Simulation summary

| formula | space group | system | experimental value | method | remark | result |
|---|---|---|---|---|---|---|
| NiPtO3 | R-3 | (11-20) surface, 7.7 Å film | - | r2SCAN+rVV10 | not the ground state; doubtful: it includes the strain energy of another functional's geometry | surface energy per unit area 2.17 J m⁻² |
| Ga3Co4Mg | R-3m, No. 166 | (11-20) slab, 8.1 Å film | - | HISS | - | density of electronic states g(E) within roughly 0.2 eV on either side of the Fermi level 0.346 states/eV per atom |
| BaTeO4 | P21/c | (001) surface, 20.3 Å film | - | LAK | doubtful: it includes the strain energy of another functional's geometry | surface energy per unit area 0.54 J m⁻² |
| Mo3WTaN5 | P3m1, No. 156 | neutral vacant nitrogen site (site 3 of 5), 40-atom cell, from the pure elements | - | PBEsol | doubtful | E_f 2.33 eV |
| LiLa2ReO6 | P21/c | (010) surface, 11.3 Å film | - | PBEsol | - | magnetization M 0.10 Bohr magnetons per atom |
| MoNiCu2 | P4mm | (110) surface, 7.3 Å film | - | PBEsol | - | density of electronic states g(E) within roughly 0.2 eV on either side of the Fermi level 0.707 states/eV per atom |
| Ga3PdRh2Sc3 | P31m, No. 157 | neutral rhodium-on-gallium antisite defect, 27-atom cell | - | MGGAC | - | density of electronic states g(E) within roughly 0.4 eV on either side of the Fermi level 0.589 states/eV per atom |
| PtLaBN | P4/nmm, No. 129 | substitutional yttrium impurity at the lanthanum site, 1 in 8 | - | r2SCAN | - | lattice parameter a 3.821 Å; length of lattice vector c 7.833 Å; average distance from the impurity site to the 5 nearest atoms 2.561 Å; volumetric strain based on volume per atom -1.200 % |
| SnHgPb2Te2Se2 | P2/m, No. 10 | - | - | PET-MAD-S 1.6 (machine-learned potential) | - | VRH shear modulus G 17.97 GPa; Young's modulus (Voigt–Reuss–Hill average) 47.39 GPa; highest phonon frequency at q = 0 for the cell used in the calculation 123.2 cm-1; isotropic Poisson ratio (VRH) 0.319; longitudinal wave velocity of the polycrystalline aggregate 2.935 km/s; v_t (polycrystal) 1.514 km/s |
| Mg2Al2S2Se3 | P-3m1 | sheet, 1 layer | - | HISS | - | calculated minimum direct band gap 3.048 eV |
| Ba6Au2Al | Fmmm | - | - | PBEsol | - | density of electronic states g(E) within roughly 0.2 eV on either side of the Fermi level 0.937 states/eV per atom; VRH shear modulus G 9.96 GPa; Young's modulus (Voigt–Reuss–Hill average) 25.30 GPa; isotropic Poisson ratio (VRH) 0.270; longitudinal wave velocity of the polycrystalline aggregate 2.344 km/s; v_t (polycrystal) 1.315 km/s |
| half-Heusler RhTiSb | - | (110) slab, 6.4 Å film | - | HSE06 | - | calculated band-gap energy 0.45 eV |
| AuRh2Y4 | R-3m, No. 166 | (10-11) slab, 4.1 Å film | - | PBEsol | doubtful | density of electronic states g(E) within roughly 0.2 eV on either side of the Fermi level 1.056 states/eV per atom |
| Hf2PbCaO6 | Imm2, No. 44 | substitutional silver impurity at the calcium site, 1 in 4 | - | MGGAC | doubtful: the moment doesn't fit the electron count, so bands are partly filled on this k-mesh | total spin moment m_s of the cell 0.834 Bohr magnetons; maximum spin magnetic moment on a single atom 0.085 Bohr magnetons |
| Sr3BaS4 | P4/mmm, No. 123 | neutral vacant sulfur site (next to 6 Sr), 32-atom cell, from the pure elements | - | PBEsol | - | E_f 4.79 eV |
| AgIn2Sn2 | I4mm | - | - | PET-OMat-S (machine-learned potential) | - | V/N 25.5 Å³ per atom |
| CuAgCo2 | I4/mmm, No. 139 | substitutional gold impurity at the copper site, 1 in 9 | - | PBEsol | - | density of electronic states g(E) within roughly 0.4 eV on either side of the Fermi level 1.144 states/eV per atom; DOS spin polarization near E_F -73.66 %; total spin moment m_s of the cell 30.7 Bohr magnetons; maximum spin magnetic moment on a single atom 1.740 Bohr magnetons |
| AuK2Br4 | P4/mmm, No. 123 | - | - | WC | - | heat of formation -1.17 eV per atom |
| CoIr2Sc | C2/m, No. 12 | - | - | BEEF-vdW | - | V/N 14.6 Å³ per atom |
| KMnCl3 | I4/mcm | S substituting for Cl (2-fold site), 1 in 24 | - | mBEEF | - | total spin moment m_s of the cell 0.999 Bohr magnetons; maximum spin magnetic moment on a single atom 4.537 Bohr magnetons |
| PtSn3S5Se3 | Pm, No. 6 | substitutional nitrogen impurity at the sulfur site (site 1 of 5), 1 in 10 | - | rVV10 | doubtful: the moment doesn't fit the electron count, so bands are partly filled on this k-mesh | total spin moment m_s of the cell 0.852 Bohr magnetons; maximum spin magnetic moment on a single atom 0.529 Bohr magnetons |
| Cd4Zn2STe5 | Cm | Sb substituting for Te (site 1 of 5), 1 in 15 | - | N12 | doubtful: it includes the strain energy of another functional's geometry | energy of substitution 1.66 eV |
| ZrHf3C2N2 | C2/m, No. 12 | (010) slab, 8.1 Å film | - | r2SCAN | - | density of electronic states g(E) within roughly 0.2 eV on either side of the Fermi level 0.311 states/eV per atom |
| H2MnOCl2 | Pnma, No. 62 | (100) slab, 8.9 Å film | - | r2SCAN | - | electron affinity 3.03 eV |
| Hg3PbSe4 | I-42m, No. 121 | - | - | PBEsol | doubtful | V/N 31.3 Å³ per atom |
| Al2In2NAs3 | Amm2, No. 38 | - | - | MS1 | - | density of electronic states g(E) within roughly 0.4 eV on either side of the Fermi level 0.168 states/eV per atom |
| barium titanate (BaTiO3) | C2221, No. 20 | - | BaTiO3 (P4mm): formation enthalpy -1659.8 kJ/mol (298 K) | mBEEF | doubtful: it includes the strain energy of another functional's geometry | heat of formation -3.41 eV per atom |
| SnY5Se4 | I4/m, No. 87 | (100) slab, 4.6 Å film | - | r2SCAN | doubtful | density of electronic states g(E) within roughly 0.2 eV on either side of the Fermi level 0.407 states/eV per atom |
| Zr3HfN4 | P-6m2, No. 187 | neutral hafnium-on-zirconium antisite defect (site 2 of 2), 32-atom cell, from the pure elements | - | r2SCAN | - | E_f 0.06 eV |
| Cd3STe2 | Imm2, No. 44 | substitutional chlorine impurity at the sulfur site, 1 in 5 | - | r2SCAN | - | energy of substitution 0.71 eV |
| MgCa4 | I4/m, No. 87 | neutral magnesium-on-calcium antisite defect, 25-atom cell | - | LDA | - | density of electronic states g(E) within roughly 0.4 eV on either side of the Fermi level 1.162 states/eV per atom |
| tin(II) monofluorophosphate (SnPO3F) | P21/c, No. 14 | ultrathin sheet, 1 layer | - | r2SCAN+rVV10 | - | electron affinity 2.65 eV |